DFT results

Cu2HgZn3Al2Te8 (space group C2) by DFT-r2SCAN → formation enthalpy -0.45 eV per atom
Y3Pt4Al7 (space group C2/m), (10-1) surface by DFT-r2SCAN → surface energy σ 1.51 J/m²
Al4CO4 (space group Cc) by DFT-HSE06 → computed minimum direct band gap 5.07 eV
KYZrO4 (space group Pmc21) by DFT-r2SCAN → ρ_calc 4.70 g/cm^3, decomposition energy ΔEd (compound minus competing phases) 2 meV per atom, cohesion energy 6.51 eV per atom
AlB2-type magnesium diboride (space group P6/mmm), (10-13)-oriented surface by DFT-PBEsol → vacuum work function 4.40 eV
BaLuAgTe3 (space group Cmcm) by r²SCAN+rVV10 → ρ_calc 7.10 g/cm^3, decomposition energy ΔEd (compound minus competing phases) -17 meV per atom, cohesion energy 4.34 eV per atom
Ca2Hf3S8 (space group Pbam) by DFT-r2SCAN → G 23 GPa, elastic modulus 53 GPa
LaY2Hf6N9 (space group P-31m) by DFT-r2SCAN → formation enthalpy -1.88 eV per atom
ordered Hf0.875Ti0.125O2 (space group P1) by DFT-r2SCAN → bulk modulus 159 GPa
MnHf29N40 (space group Cm) by DFT-r2SCAN → bulk modulus 195 GPa
TiCdAl2As4 (space group I-4), (123)-oriented surface by DFT-r2SCAN (remark: may be polar) → surface energy σ 0.90 J/m²
Rb5AgP2 (space group P63/mmc) by r²SCAN+rVV10 → average volume per atom 35.9 A^3/atom
AlCrS3 (space group Cmc21) by r²SCAN+rVV10 → formation enthalpy -1.15 eV per atom
BaP10 (space group Cmc21) by evGW0 → computed bandgap energy 2.15 eV
Co3Ge2As (space group Pnma) by DFT-r2SCAN → average volume per atom 13.0 A^3/atom
NaAlSe2 (space group I4/mcm) by DFT-r2SCAN → ρ_calc 3.73 g/cm^3, cohesion energy 3.64 eV per atom
AgBe2InTe4 (space group I-42m) by HSE06+D3 → computed minimum direct band gap 2.24 eV, ρ_calc 5.92 g/cm^3
LiTa3C2S2 (space group R-3m) by DFT-r2SCAN → bulk modulus 163 GPa
Zr2Si (space group I4/mcm) by DFT-r2SCAN → magnetic moment 0.00 Bohr magnetons per atom
GaTi4Se8Cl3 (space group P3m1) by r²SCAN+rVV10 → magnetic moment 0.00 Bohr magnetons per atom
BaSiBO4F (space group P21/c) by DFT-r2SCAN → average volume per atom 13.4 A^3/atom
Ti7In2Ga2B8 (space group Pmn21) by DFT-r2SCAN → ρ_calc 5.65 g/cm^3, decomposition energy ΔEd (compound minus competing phases) 39 meV per atom, cohesion energy 5.70 eV per atom, electronic DOS g(EF) 0.30 per eV per atom
Sr2Bi3FeO12 (space group P-31m) by DFT-r2SCAN → ρ_calc 6.40 g/cm^3, cohesion energy 4.27 eV per atom
TlAg7Bi8F32 (space group P4/mmm) by r²SCAN0 → ρ_calc 7.30 g/cm^3, decomposition energy ΔEd (compound minus competing phases) 26 meV per atom